{"formula": "the gas-phase dissociative electron attachment e⁻ + IrBr(CO)2 → IrBr(CO)⁻ + CO", "xc": "r2SCAN-D4//ωB97X-D3(BJ)", "remark": "not checked against measurements", "thermochemical threshold energy at 0 K [eV]": -0.38}
{"formula": "clean α-Al2O3(0001) surface", "case": "etch step *OH + *OH → *O + H2O(g) (H2O forming from OH and a neighbouring OH; once the site has reacted with 2 HBr), 1.37 nm² supercell", "xc": "r2SCAN+rVV10", "remark": "not checked against measurements; the product is barely a minimum", "desorption energy of the gaseous product [eV]": 1.41}
{"formula": "the gas-phase dissociative electron attachment e⁻ + GaMe(nBu) → Ga(nBu) + CH3⁻", "xc": "CCSD(T)//ωB97X-D3(BJ)", "remark": "not checked against measurements", "thermochemical threshold energy at 0 K [eV]": 1.37}
{"formula": "neutral He atom interacting with a neutral Se atom in vacuum", "case": "lowest-energy spin-unrestricted solution found", "xc": "scalar-relativistic r2SCAN", "net number of unpaired spins (1.3 Å apart)": 0.00, "net number of unpaired spins (1.4 Å apart)": 0.00, "net number of unpaired spins (1.5 Å apart)": 0.00, "net number of unpaired spins (1.6 Å apart)": 0.00, "net number of unpaired spins (1.8 Å apart)": 2, "net number of unpaired spins (2 Å apart)": 2}
{"formula": "interstitial Ag in amorphous W2N", "case": "seeded in the largest open-volume sites and relaxed, site-averaged", "xc": "RPBE on r2SCAN geometries", "remark": "the same calculation in r2SCAN missed its lab check; a learned potential made the glass; other atoms move most in some hops; the glass settled further at some sites; single hops understate the barrier to diffusion", "barrier of the easiest single hop [eV]": 1.74, "solution energy at the easiest hop's saddle (against bulk Ag) [eV]": 3.25}
{"formula": "diamond cubic Si", "sg": "Fd-3m", "case": "C on Si's site, neutral, 1e20 defects/cm³", "xc": "r2SCAN + T-matrix and Boltzmann transport", "remark": "this method missed its lab check", "lattice thermal conductivity at 300 K (with only the defect's mass change) [W/(m K)]": 146, "lattice thermal conductivity at 300 K (with only the defect's force-constant change) [W/(m K)]": 125}
{"formula": "acid hydrolysis of the Ge–O bond in the GeO2 cluster model Ge(OH)3-OGe(OH)3 by aqueous H3O⁺", "case": "extra explicit waters: 3, etchant: 1 M, mechanism: associative", "xc": "ωB97M-V/SMD//B3LYP-D4", "remark": "this method missed its lab check; probably too high, as the hydronium must stay beside the bond", "electronic energy of the third intermediate relative to the separated reactants (adduct) [kJ/mol]": -33.1, "electronic energy of the fourth transition state relative to the separated reactants (Ge-O breaks) [kJ/mol]": -26.3, "electronic energy of the product complex relative to the separated reactants [kJ/mol]": -46.4}
{"formula": "W", "sg": "Im-3m", "case": "W vacancy", "xc": "DFT-r2SCAN", "remark": "this method missed its lab check on diffusion in compounds, but not in pure metals", "migration barrier [eV]": 1.88, "activation energy of diffusion, formation plus migration [eV]": 5.50}
{"formula": "dissociation of adsorbed CH3CH(CH2)NC(CH3)NCH(CH3)CH3 into adsorbed CH3CH(CH)NC(CH3)NCH(CH3)CH3 and H on Co(0001)", "xc": "harmonic transition-state theory on RPBE//rev-vdW-DF2", "log10 of the forward rate constant in s⁻¹ (200 °C)": 7.7, "log10 of the forward rate constant in s⁻¹ (300 °C)": 8.7, "log10 of the forward rate constant in s⁻¹ (400 °C)": 9.5, "log10 of the backward rate constant in s⁻¹ (300 °C, per site at unit coverages)": 5.9}
{"formula": "adsorbate-free Si(001)-(2×1)", "case": "reaction Si2H6(g) → Si2H5* + H* (dissociative adsorption; Si2H5 goes to the P atom and H to the Si atom) at the two atoms of one dimer (bare Si and bare P), surface cell area 2.36 nm²", "xc": "r2SCAN+rVV10", "remark": "this method missed its lab check on barriers", "activation barrier (from the adsorbed state) [eV]": 0.55, "transition-state energy (relative to the separated reactants) [eV]": -0.01, "reverse barrier [eV]": 1.61, "overall barrier (largest rise from any state to a later one) [eV]": 0.55}
{"formula": "substitutional nitrogen impurity (N_O) in amorphous InGaZnO4", "case": "O site, original bond lengths 1.84 Å (Ga), 1.96 Å (Zn), 2.19 Å (In)", "xc": "DFT-r2SCAN", "remark": "a learned potential made the glass; not checked against measurements, and a related check on crystals missed; one site in one model; includes a lasting rearrangement of the glass", "transition level above valence band (+1/-1) [eV]": 0.84}
{"formula": "bare NiAl(110) surface", "case": "surface Al atom (bonded to 6 Ni and 2 Al, and to O of the adsorbate; 0.2 Å above the adsorbate-free surface's top heavy atom; one of 2 alike) beside intact adsorbed Ti(OMe)4, at a coverage of 1.08/nm²", "xc": "r2SCAN+rVV10", "shortest bond length Al-Ni [Å]": 2.50, "longest bond length Al-Ni [Å]": 2.73, "shortest bond length Al-Al [Å]": 2.89, "longest bond length Al-Al [Å]": 2.90, "bond length Al-O (to the adsorbate) [Å]": 1.88}
{"formula": "argutite (germanium(IV) oxide)", "case": "Cl interstitial (Cl_i)", "xc": "r2SCAN with HSE06 band edges", "remark": "a lower state may be missing; an unsure finite-size correction; a charge may not be stable; the host's gap may be too narrow", "transition level above valence band (+3/+2) [eV]": 1.19, "transition level below conduction band (+3/+2) [eV]": 2.57}
{"formula": "elementary step MoO(HCl)(NH)Cl2* → MoO(NH)Cl2* + HCl* on the Mo/N termination of β-Mo2N(001)", "xc": "rev-vdW-DF2", "remark": "this method puts whole depositions too far uphill", "reaction energy (each species adsorbed separately) [eV]": -0.08}
{"formula": "bond-breaking step HCOOH* → CHOH* + O* on chlorine-precovered molybdenum (110), 5.3 Cl nm⁻²", "case": "1.12 nm² surface supercell", "xc": "harmonic transition-state theory on rev-vdW-DF2", "remark": "this method missed its lab check on clean surfaces' barriers; the barrier may be too high, as the path starts above the reactants' lowest state; the layer rearranges into a higher form than its reference, and a lower one may exist", "log10 of the backward rate constant in s⁻¹ (300 °C, per site at unit coverages)": 0.5}
{"formula": "gas-phase reaction Zn(NEt2)2 + H2S → Zn(NEt2)(SH) + HNEt2", "xc": "CCSD(T)//PBE0-D3(BJ)", "remark": "not checked against measurements", "reaction enthalpy at 298 K [kJ/mol]": -61.0}
{"formula": "SiI on Si-terminated Mo3Si(110)", "xc": "optB88-vdW//rev-vdW-DF2", "remark": "the same calculation in rev-vdW-DF2 missed its lab check", "formation energy (against SiH4(g), HI(g) and H2(g)) [eV]": -1.51}
{"formula": "α-cristobalite SiO2(101) with 4.9 Si-CH3 per nm²", "case": "O atom (in O3; bonded to O, and to Si of the surface) of reacted O3 (turned into CH3O3 (with CH3 from the slab, on Si)), coverage 0.61 per nm²", "xc": "r2SCAN ΔSCF on r2SCAN+rVV10 geometries", "remark": "its lab check passed, but had no case like this; other products may be lower; less sure, as electrons probably drifted into a level that the hole pulls down", "core-level O 1s binding energy (from the vacuum level of the adsorbate-free surface, calibrated to one measured line) [eV]": 537.88, "core-level O 1s binding-energy shift (relative to the substrate's own line) [eV]": 1.06, "final-state (screening) part of the O 1s shift (relative to the substrate's own line) [eV]": -0.56}
{"formula": "the aqueous cleavage of the Si-Si bond of SiH(SiH3)2-SiH3 (a cluster model of silicon) by H3PO4", "case": "3 further explicit waters, etchant at 1 mol/L, direct path with no adduct", "xc": "LC-ωPBE-D3(BJ)/SMD//B3LYP-D4", "remark": "this method missed its lab check", "Gibbs energy barrier at 25 °C (largest rise from the reactants or any minimum reached first) [kJ/mol]": 155.0, "log10 of the Eyring rate per bond in s⁻¹ (25 °C, 1 mol/L of etchant)": -14.4}
{"formula": "non-crystalline In–Ga–Zn oxide with [In]:[Ga]:[Zn] = 1:1:2", "case": "Zn atom (bonded to 4 O at 1.94 to 2.09 Å), pristine, quenched model 6", "xc": "HSE06 on r2SCAN geometries", "remark": "such values missed their lab check; a learned potential made the glass; the sign means little, as η is near 1", "quadrupole coupling C_Q of ⁶⁷Zn [MHz]": -9.6}
{"formula": "the reaction cyclo[CCHCHCHCH]* → CHCHCHCHC* on Si-terminated tetragonal MoSi2(112)", "xc": "rev-vdW-DF2", "remark": "the barrier may be too low, as DFT didn't follow the whole path", "C-C distance in the transition state (breaking bond) [Å]": 2.12, "magnitude of the transition state's imaginary frequency (rigid slab) [cm-1]": 232, "net Bader charge on the adsorbate in the transition state [e]": -2.24, "zero-point correction to the forward barrier [eV]": -0.08}
{"formula": "Ge(111), with one H on each top Ge atom", "case": "etch step (*Ge)GeF3 + HF(g) → *GeH + GeF4(g) (HF breaking the last Ge-Ge back bond; once the site has reacted with 2 HF), 1.25 nm² cell", "xc": "r2SCAN+rVV10", "remark": "this method missed its lab check on barriers; a barrierless path may exist; other bonds change too", "activation barrier (from the adsorbed state) [eV]": 1.98, "transition-state energy (relative to the separated reactants) [eV]": 1.57}
{"formula": "zinc-blende-type Al0.67Sc0.33N alloyed with Lu at a cation fraction of 2.08%", "case": "relaxed lattice parameters and positions (zero stress), one Al31Sc16LuN48 SQS, no configurational averaging", "xc": "r2SCAN+rVV10", "volume per cation site [Å³]": 23.49}
{"formula": "indium aluminum nitride (InAl7N8)", "sg": "Cm, No. 8", "case": "B interstitial (B_i), alloy with an ordered atomic arrangement", "xc": "DFT-HSE06", "remark": "a lower state may be missing; this method missed its lab check", "highest stable charge [e]": 3, "lowest stable charge [e]": -1}